BiMg2SrSb in P3m1 / r2SCAN+rVV10 and r2SCAN (remark: signs depend on the cell's orientation) / piezoelectric strain coefficient (d15): 0.1 pC/N / piezoelectric strain coefficient (d22): 0.0 pC/N / piezoelectric strain coefficient (d31): -0.1 pC/N / piezoelectric strain coefficient (d33): 0.2 pC/N
FeCO5 in P1 / r2SCAN+U+rVV10 and HSE06 (remark: signs depend on the cell's orientation) / piezoelectric strain coefficient (d21): 3.3 pC/N / piezoelectric strain coefficient (d22): 4.2 pC/N / piezoelectric strain coefficient (d23): -5.6 pC/N / piezoelectric strain coefficient (d24): 9.9 pC/N / piezoelectric strain coefficient (d25): -0.7 pC/N / piezoelectric strain coefficient (d26): -6.5 pC/N
Cr4AlCuS8 in F-43m / r2SCAN and HSE06 (remark: signs depend on the cell's orientation) / piezoelectric strain coefficient (d14): -0.2 pC/N
Ga2ZnSe2S2 in P1 / r2SCAN (remark: signs depend on the cell's orientation) / piezoelectric strain coefficient (d31): 0.0 pC/N / piezoelectric strain coefficient (d32): 0.0 pC/N / piezoelectric strain coefficient (d33): 0.0 pC/N / piezoelectric strain coefficient (d34): 0.4 pC/N / piezoelectric strain coefficient (d35): 0.8 pC/N / piezoelectric strain coefficient (d36): -2.7 pC/N
SnGeSiO6 in P312 / r2SCAN (remark: signs depend on the cell's orientation) / piezoelectric strain coefficient (d14): 0.7 pC/N / piezoelectric strain coefficient (d22): 0.5 pC/N
orthorhombic CrLi3F6 / r2SCAN+U and HSE06 (remark: signs depend on the cell's orientation) / piezoelectric strain coefficient (d15): 1.1 pC/N / piezoelectric strain coefficient (d24): -3.9 pC/N / piezoelectric strain coefficient (d31): -0.3 pC/N / piezoelectric strain coefficient (d32): -0.9 pC/N / piezoelectric strain coefficient (d33): 0.3 pC/N
BiAuSrBa in F-43m / r2SCAN+rVV10 and r2SCAN (remark: signs depend on the cell's orientation) / piezoelectric strain coefficient (d14): 10.9 pC/N
BaLuFe4O7 in P21 / r2SCAN+U and HSE06 (remark: signs depend on the cell's orientation) / piezoelectric strain coefficient (d34): 15.6 pC/N / piezoelectric strain coefficient (d36): 9.9 pC/N
HfGeS4 in Cmc21 / r2SCAN+rVV10 and r2SCAN (remark: signs depend on the cell's orientation) / piezoelectric strain coefficient (d15): 4.0 pC/N / piezoelectric strain coefficient (d24): 3.8 pC/N / piezoelectric strain coefficient (d31): -0.9 pC/N / piezoelectric strain coefficient (d32): 1.3 pC/N / piezoelectric strain coefficient (d33): 0.0 pC/N
dibarium magnesium disilicate in P-42_1m / r2SCAN (remark: signs depend on the cell's orientation) / piezoelectric strain coefficient (d14): 1.5 pC/N / piezoelectric strain coefficient (d36): -2.7 pC/N
Ga2ZnSeS3 in P1 / r2SCAN (remark: signs depend on the cell's orientation) / piezoelectric strain coefficient (d11): 0.5 pC/N / piezoelectric strain coefficient (d12): -0.1 pC/N / piezoelectric strain coefficient (d13): -0.1 pC/N / piezoelectric strain coefficient (d14): -2.0 pC/N / piezoelectric strain coefficient (d15): -0.8 pC/N / piezoelectric strain coefficient (d16): 0.3 pC/N
HgCd3S4 in Pmn21 / r2SCAN+rVV10 and r2SCAN (remark: signs depend on the cell's orientation) / piezoelectric strain coefficient (d15): -19.7 pC/N / piezoelectric strain coefficient (d24): -19.4 pC/N / piezoelectric strain coefficient (d31): -6.4 pC/N / piezoelectric strain coefficient (d32): -6.5 pC/N / piezoelectric strain coefficient (d33): 12.3 pC/N
defect stannite zinc indium selenide / r2SCAN+rVV10 and r2SCAN (remark: signs depend on the cell's orientation) / piezoelectric strain coefficient (d14): -8.0 pC/N / piezoelectric strain coefficient (d36): -7.3 pC/N
AlGa3N4 in P-43m / r2SCAN (remark: signs depend on the cell's orientation) / piezoelectric strain coefficient (d14): 2.3 pC/N
V2MgO2F6 in P1 / r2SCAN+U and HSE06 (remark: signs depend on the cell's orientation) / piezoelectric strain coefficient (d21): -0.1 pC/N / piezoelectric strain coefficient (d22): -0.2 pC/N / piezoelectric strain coefficient (d23): 0.0 pC/N / piezoelectric strain coefficient (d24): -0.4 pC/N / piezoelectric strain coefficient (d25): -8.1 pC/N / piezoelectric strain coefficient (d26): -11.6 pC/N
ZnCu2SiSeS3 in Cm / r2SCAN (remark: signs depend on the cell's orientation) / piezoelectric strain coefficient (d31): 0.4 pC/N / piezoelectric strain coefficient (d32): -0.8 pC/N / piezoelectric strain coefficient (d33): 0.9 pC/N / piezoelectric strain coefficient (d35): 0.1 pC/N